Computed values

formula	symmetry	system	theory	remark	result
tetragonal Sr2CaPd4Sb3	P-4m2, #115	(001)-oriented surface, half a layer of Pd termination above CaSb	r2SCAN meta-GGA	-	work function Φ 3.21 eV
BaCaZnP2	Cmc21	Fe on Zn's site	r²SCAN+rVV10 with HSE06 band edges	-	charge-state transition level (0/+) referenced to the VBM 0.51 eV; charge-state transition level (0/+) under the CBM 0.69 eV; charge-state transition level (-/0) referenced to the VBM 1.12 eV; charge-state transition level (-/0) under the CBM 0.07 eV
tetragonal Ca2CuFeO3S	P4/nmm, #129	(001)-oriented surface, half a layer of Cu termination above S	r2SCAN meta-GGA	-	Δz of surface Cu (positive away from the slab center) -0.64 angstrom
Mg(ClO4)2·2H2O	C2/m	(001) surface, ending in O over Cl, from the bulk band edges	HSE06 hybrid DFT	-	valence band maximum below the vacuum level 10.29 eV
rhombohedral germanium(II) telluride	-	substitutional boron impurity at the germanium site, in the growth limit that most favours this defect	r²SCAN+rVV10 with HSE06 band edges	-	defect formation energy at the valence band maximum (q = +1) 1.90 eV; defect formation energy at the valence band maximum (q = 0) 2.22 eV; defect formation energy at the valence band maximum (q = -1) 2.86 eV
triclinic Ge7Si25	P1, #1	(110)-oriented surface, Ge4Si4 termination above Ge2Si6, from the bulk band edges	HSE06 hybrid DFT	-	valence band maximum below the vacuum level 5.06 eV
monoclinic Sr6Sc2Al4O15	C2, #5	(100)-oriented surface, O termination above SrScO and Al, from the bulk band edges	HSE06 hybrid DFT	-	E_vac − E_CBM -0.09 eV
C9H5N3	P21/c	Si on N's site, site 4e at 0.38 0.04 0.66	HSE06 hybrid DFT	-	charge-state transition level (0/+) referenced to the VBM 0.77 eV; charge-state transition level (0/+) under the CBM 2.35 eV
monoclinic hafnium(IV) oxide	P2_1/c, #14	defect pair of a substitutional carbon impurity at the oxygen site and interstitial fluorine	HSE06 hybrid DFT	C_O–F_i(+5) can rearrange into a lower defect; C_O–F_i(+5) may not be converged; C_O–F_i can rearrange into a lower defect	spin magnetic moment in the +5 charge state 0 Bohr magnetons
tetragonal AgAl3As2Te2	P-4m2, #115	tellurium vacancy, in the growth limit that most favours this defect	r²SCAN+rVV10 with HSE06 band edges	further charges may be stable	defect formation energy at the valence band maximum (q = +2) 2.27 eV; defect formation energy at the valence band maximum (q = +1) 1.63 eV; defect formation energy at the valence band maximum (q = 0) 1.38 eV; defect formation energy at the valence band maximum (q = -1) 2.13 eV; defect formation energy at the valence band maximum (q = -2) 3.48 eV
L12 FePd3	-	(110)-oriented surface, half a layer of FePd termination above 2 Pd	r2SCAN meta-GGA	-	atom-projected moment m of the Fe atoms closest to the surface 3.52 Bohr magnetons; atom-projected moment m of the Pd atoms closest to the surface 0.31 Bohr magnetons
trigonal Pd3P2S8 (palladium thiophosphate)	P-3m1, #164	substitutional gadolinium impurity at the palladium site	r²SCAN+rVV10 with HSE06 band edges	further charges may be stable	number of unpaired non-4f electrons (q = +1) 0.00; number of unpaired non-4f electrons (q = 0) 1